Calculated properties

Task: estimate the HSE06 hybrid DFT result for spinel ZnIn2O4 (Fd-3m) (remark: or more).
Answer: smallest HSE06 direct gap between the first and second conduction bands near the band edge 3 eV

Q: What does HSE06 hybrid DFT give for Mg2Ge3O8 (C2/m) (remark: or more)?
A: The smallest HSE06 direct gap between the first and second conduction bands near the band edge is 3 eV.